Computed values

According to r2SCAN+U, CoGe2O8Pb2Zn [P3] has a shear modulus of 24 GPa and a Young's modulus of 62 GPa.

According to r2SCAN, CaZnGaAs2 [R-3m] has a bulk modulus of 63 GPa.

According to r2SCAN, the (110) surface of Sr3CaB8O16 [P-1] has a surface energy of 0.62 J/m².

According to PBEsol, Ca2Y6SbSe7 [Fm-3m] has a shear modulus of 45 GPa and a Young's modulus of 111 GPa.

According to r2SCAN, AuO2Tl [Imma] has a bulk modulus of 74 GPa.

At the HSE06 level, AgTe2Y [P3m1] shows an energy of formation of -1.12 eV per atom.

At the r2SCAN level, the (10-10) facet of Be3Mn [P6_3/mmc] shows a surface energy of 2.13 J/m².

According to r2SCAN, La3BiThSbHO3 [Pmm2] (temperature: 300) has a lattice thermal conductivity along c at 300 K by the Boltzmann equation in r2SCAN of 2.49 W/(m K).

At the r2SCAN+rVV10, for the best-conducting or the mean polarisation level, Ba2Bi2F2Mg [P4/nmm] shows an energy of the lowest plasmon for the best-conducting or the mean polarisation of 1.72 eV.

According to r2SCAN, B2CoNiTa [I-4m2] has an energy of formation of -0.53 eV per atom.

According to r2SCAN, LiO3Pa [R-3c] has a net moment of 0.00 μB per atom.

According to r2SCAN+U, Pb2NiWO6 (lead nickel tungstate) [Pnma] has a largest atomic moment of 1.72 μB, a magnetisation of 0.00 T and a lead of parallel spins over the best other order of -6 meV per magnetic atom.

At the r2SCAN level, O12PbRe4 [Im-3m] shows a shear modulus of 123 GPa and a Young's modulus of 318 GPa.

According to HSE06, InS (indium monosulfide) [Pnma] has a calculated band gap of 2.36 eV. In experiments on InS (orthorhombic, Pnnm), the band gap is 1.9 eV.

According to r2SCAN, Li2ZrS3 [C2/m] (remark: without LO-TO splitting) has a top optical phonon of 355 cm⁻¹.

According to r2SCAN+rVV10, AlBe4SbTe4 [R3m] (temperature: 300) has a lattice thermal conductivity along c at 300 K by the Boltzmann equation in r2SCAN of 25.21 W/(m K) and a rise in the lattice thermal conductivity in r2SCAN with dispersion forces at 300 K with one isotope of each element of 26.4 %.

According to PBEsol, the (001) surface of Zr3RuC [P4/mmm] has a surface energy of 2.18 J/m².

At the r2SCAN+U level, the (100) facet of Cu3Nb7O19 [C2] shows an ionization potential of 6.36 eV.

At the r2SCAN level, the (530) facet of N4OSi3Zn [Cc] (remark: may be polar) shows a surface energy of 1.81 J/m².

According to r2SCAN+U, CrFe4Na2O16V5 [C222_1] has a net moment of 0.25 μB per atom.

At the HSE06 level, GeMgO6Te [P4_2nm] shows a calculated least direct gap of 3.10 eV and a calculated band gap with spin-orbit coupling of 3.11 eV.

At the r2SCAN level, Au12Ba [Fm-3c] shows a density of 15.26 g/cm³, an energy above competing phases of 18 meV/atom, a cohesive energy of 3.53 eV/atom and a states at Fermi level of 0.32 per eV per atom.

At the r2SCAN+rVV10 level, NaCuO2 [C2/m] shows an energy of formation of -1.19 eV per atom.

At the r2SCAN+rVV10 level, CsS6Sn4Tl3 [P-1] shows a net moment of 0.00 μB per atom.